With DD-PBE0 + transition-state theory with r2SCAN prefactors, we obtain for H_i defect in amorphous In-Ga-Zn oxide, cation ratio In:Ga:Zn = 3:1:1 (averaged over sites) (remark: a learned potential made the glass; not checked against measurements; in r2SCAN it would probably ionise first at some sites; leaves out hops that are too fast for the theory, which lowers the mean) a log10 of the lowest-barrier hop's rate per second (charge -1, H moves among the metals, at 250 °C) of 5.6 and a log10 of the lowest-barrier hop's rate per second (charge -1, H moves among the metals, at 400 °C) of 7.3.
Calculations on F_i defect in amorphous In-Ga-Zn oxide, cation ratio In:Ga:Zn = 3:1:2 (averaged over sites) with HSE06 (relaxed in HSE06) + transition-state theory with r2SCAN prefactors (remark: a learned potential made the glass; not checked against measurements; a lower hop is often missed; one hop doesn't show how mobile it is) yield a log10 of the lowest-barrier hop's rate per second (charge -1, F moves to another place, at 100 °C) of -1.0, a log10 of the lowest-barrier hop's rate per second (charge -1, F moves to another place, at 250 °C) of 3.0 and a log10 of the lowest-barrier hop's rate per second (charge -1, F moves to another place, at 400 °C) of 5.2.
Calculations on Cl_i defect in amorphous In-Ga-Zn oxide, cation ratio In:Ga:Zn = 4:1:1 (averaged over sites) with DD-PBE0 + transition-state theory with r2SCAN prefactors (remark: a learned potential made the glass; not checked against measurements; a lower hop is often missed; one hop doesn't show how mobile it is) yield a log10 of the lowest-barrier hop's rate per second (charge -1, Cl moves to another place, at 100 °C) of -8.9, a log10 of the lowest-barrier hop's rate per second (charge -1, Cl moves to another place, at 250 °C) of -2.5 and a log10 of the lowest-barrier hop's rate per second (charge -1, Cl moves to another place, at 400 °C) of 1.0.
Calculations on oxygen vacancy (V_O) in amorphous indium zinc oxide with In:Zn = 1:2 (averaged over sites) with HSE06 + transition-state theory with r2SCAN prefactors (remark: a learned potential made the glass; not checked against measurements) yield a log10 of the lowest-barrier hop's rate per second (charge +2, the vacancy moves, at 100 °C) of 6.0, a log10 of the lowest-barrier hop's rate per second (charge +2, the vacancy moves, at 250 °C) of 8.0 and a log10 of the lowest-barrier hop's rate per second (charge +2, the vacancy moves, at 400 °C) of 9.2.
Calculations on H_i defect in amorphous In-Ga-Zn oxide, cation ratio In:Ga:Zn = 2:1:2 (averaged over sites) with DD-PBE0 + transition-state theory with r2SCAN prefactors (remark: a learned potential made the glass; not checked against measurements; in r2SCAN it would probably ionise first at some sites) yield a log10 of the lowest-barrier hop's rate per second (charge -1, H moves among the metals, at 100 °C) of 2.2 and a log10 of the lowest-barrier hop's rate per second (charge -1, H moves among the metals, at 250 °C) of 5.3.
With r2SCAN + transition-state theory, we obtain for oxygen vacancy (V_O) in amorphous indium tantalum oxide with In:Ta = 5:1 (averaged over sites) (remark: a learned potential made the glass; not checked against measurements; leaves out hops that are too fast for the theory, which lowers the mean) a log10 of the lowest-barrier hop's rate per second (charge +2, the vacancy moves, at 100 °C) of 4.2, a log10 of the lowest-barrier hop's rate per second (charge +2, the vacancy moves, at 250 °C) of 6.7 and a log10 of the lowest-barrier hop's rate per second (charge +2, the vacancy moves, at 400 °C) of 7.6.
With HISS + transition-state theory with r2SCAN prefactors, we obtain for Cl on O's site in amorphous In-Ga oxide (In:Ga = 3:1) (mean over sites) (remark: a learned potential made the glass; not checked against measurements; a lower hop is often missed; one hop doesn't show how mobile it is) a log10 of the lowest-barrier hop's rate per second (charge +1, Cl moves to another place, at 100 °C) of -5.5, a log10 of the lowest-barrier hop's rate per second (charge +1, Cl moves to another place, at 250 °C) of -0.3 and a log10 of the lowest-barrier hop's rate per second (charge +1, Cl moves to another place, at 400 °C) of 2.6.
With r2SCAN + transition-state theory, we obtain for fluorine incorporated in place of oxygen in an amorphous Ga-Zn-O network (Ga-to-Zn ratio of 1 to 2) (averaged over sites) (remark: a learned potential made the glass; not checked against measurements; a lower hop is often missed; one hop doesn't show how mobile it is) a log10 of the lowest-barrier hop's rate per second (charge +1, F moves to another place, at 100 °C) of -9.1, a log10 of the lowest-barrier hop's rate per second (charge +1, F moves to another place, at 250 °C) of -2.7 and a log10 of the lowest-barrier hop's rate per second (charge +1, F moves to another place, at 400 °C) of 0.9.